* stumpflite (PtSb): DFT-r2SCAN shear modulus G 33.0 GPa, Young's modulus (Y) 91.8 GPa, Poisson's coefficient ν 0.39, ρ_calc 12.6 g/cm3, hydrostatic bulk modulus 137 GPa, universal anisotropy index A^U 0.56
* LaIn2Bi [P4/mmm]: r2SCAN+rVV10 shear modulus G 24.3 GPa, Young's modulus (Y) 63.6 GPa, Poisson's coefficient ν 0.31, ρ_calc 8.52 g/cm3, hydrostatic bulk modulus 55.4 GPa, universal anisotropy index A^U 0.47